{"formula": "LiMg2Pd intermetallic", "sg": "Fm-3m", "xc": "DFT (r2SCAN)", "density of electronic states g(E) within roughly 0.2 eV on either side of the Fermi level [states/eV per atom]": 0.375, "avg. Fermi velocity vF [10⁵ m/s]": 8.874}
{"formula": "CdGa2O4 spinel", "case": "biaxial ε∥ = -1%, (001) plane", "xc": "GFN1-xTB (tight binding)", "energy difference ΔE with respect to the unstrained lattice [meV per atom]": 0.605, "average of the two in-plane principal stresses (tension taken as positive) [GPa]": -0.799}
{"formula": "La2Bi intermetallic", "sg": "I4/mmm", "xc": "DFT (PBEsol)", "density of electronic states g(E) within roughly 0.2 eV on either side of the Fermi level [states/eV per atom]": 1.347}
{"formula": "tin cadmium oxide (SnCdO2)", "sg": "Aem2", "xc": "DFT (LDA)", "electron effective mass [m0]": 1.45}
{"formula": "Sr2RuO2S2", "sg": "I4/mmm", "xc": "DFT (PBEsol)", "magnetic moment [μB/atom]": 0.25}
{"formula": "B2 MgAg", "case": "biaxial ε∥ = -0.75%, (111) plane", "xc": "vdW-DF-C09", "remark": "without LO-TO splitting", "highest optical phonon frequency at Γ [cm-1]": 233}
{"formula": "strontium titanium lead oxide (Sr2TiPbO6)", "sg": "P4/mmm", "xc": "SCAN", "remark": "doubtful", "hole effective mass (harmonic mean over directions) [m0]": 0.518}
{"formula": "silver copper oxide (AgCuO4)", "sg": "Imma", "xc": "DFT (PBE)", "remark": "doubtful", "formation energy from the elements [eV/atom]": 0.17}
{"formula": "Ni", "sg": "Fm-3m", "xc": "rSCAN", "magnetic moment [μB/atom]": 0.73, "experiment": "saturation moment per atom 0.6 μB (bulk)"}
{"formula": "HfZr2CN2", "sg": "I4mm", "case": "biaxial ε∥ = +2.4%, (001) plane", "xc": "MACE-MPA-0 (machine-learned potential)", "atomic volume [Å³/atom]": 12.7}
{"formula": "moissanite-6H (SiC)", "case": "P63mc configuration 1 prior to optimization", "xc": "PET-OMat-S (machine-learned potential)", "energy relative to the P3m1 phase [meV per atom]": 0.50}
{"formula": "Pb2HgSe3", "sg": "Immm", "xc": "DFT (PBE)", "atomic volume [Å³/atom]": 28.1}